| formula | space group | case | method | result |
|---|---|---|---|---|
| CaCr2O4 | Pnma | (101) surface, ending in O over O and Cr | r2SCAN+U | Cr magnetic moment (topmost sites, within atomic spheres) 2.32 μ_B |
| copper tin fluoride Cu3SnF8 | C222 | (110) surface, half a plane of Cu termination above F | r²SCAN | Cu magnetic moment (topmost sites, within atomic spheres) 0.01 μ_B |
| scandium sulfide Sc4S | R-3m | (0001) surface, Sc termination above Sc and S | r²SCAN | Sc magnetic moment (topmost sites, within atomic spheres) 0.06 μ_B |
| nickel vanadium oxide NiV2O6 | C2/c | (110) surface, O (out of VO2) termination above VO (out of VO2) and O | r2SCAN+U | Ni magnetic moment (topmost sites, within atomic spheres) 1.67 μ_B |
| rubidium manganese hydride Rb3MnH5 | I4/mcm | (101) surface, half a plane of H termination above H and Rb | r²SCAN | Mn magnetic moment (topmost sites, within atomic spheres) 3.42 μ_B |
| zinc gallium chromium telluride Zn2GaCr3Te8 | R-3m | (01-12) surface, half a plane of Cr2Te4 termination above Zn | r2SCAN+rVV10 | Cr magnetic moment (topmost sites, within atomic spheres) 3.18 μ_B |
| gadolinium boride GdB6 | Pm-3m | (100) surface, half a plane of Gd termination above B | r²SCAN | Gd magnetic moment (topmost sites, within atomic spheres) 6.97 μ_B |
| (110) intermetallic ScMgCo4 surface | F-43m | half a plane of Co termination above ScMgCo2 | r²SCAN | Co magnetic moment (topmost sites, within atomic spheres) 1.95 μ_B; Sc magnetic moment (topmost sites, within atomic spheres) 0.41 μ_B |